According to PBE, Sn<sub>2</sub>NaAs<sub>2</sub> (space group R-3m, No. 166) (at p = 3 GPa) has a density of states N(E) averaged over approximately E<sub>F</sub> ± 0.2 eV of 0.329 states/eV per atom.